[HSE06] ZnHgS2 (Pmc21): unit-cell parameter a = 3.981 Å, b-axis lattice constant = 6.961 Å, c lattice constant = 6.571 Å
[r²SCAN+D3(BJ)] W3Ta2S8Se2 (P1): unit-cell parameter a = 3.257 Å, b-axis lattice constant = 6.493 Å, c lattice constant = 14.22 Å